{"compound": "Ta", "space_group": "Im-3m", "system": "In on Ta's site at the 1/2⟨111⟩ 71° mixed dislocation, Burgers vector 1/2⟨111⟩, line along ⟨111⟩, glide plane (110), one defect per 8.5 Å of line", "method": "PBEsol", "shortest bond length of In at the dislocation core [angstrom]": 2.89, "Löwdin charge on In at the dislocation core [e]": -0.76, "lowest-energy site to core center distance [angstrom]": 2.4, "excess Voronoi volume of its most stable site in the clean dislocation core [%]": 9.8}